Computed values

Compound, Space group, Case, Theory, Remark, Specific surface energy [J m-2]
(010) Tl4SeI2 surface, No. 64, -, r²SCAN+rVV10, -, 0.11
(112) Ti4Mn3Pt surface, No. 47, -, DFT-r2SCAN, -, 1.94
(111) Cs2MoI6 surface, No. 225, -, r²SCAN+rVV10, -, 0.16
(201) Li2B12H12 surface, No. 202, -, DFT-r2SCAN, perhaps lowered by a distortion, 0.06
(100) spiroffite-type Co2Te3O8 surface, -, -, DFT-r2SCAN, -, 0.50
merwinite (tricalcium magnesium disilicate), -, (11-1) slab, DFT-r2SCAN, -, 1.25
(110) K2GeOS2 surface, No. 14, -, DFT-r2SCAN, -, 0.20
(100) Sc4PdZn3 surface, No. 229, -, DFT-r2SCAN, -, 1.64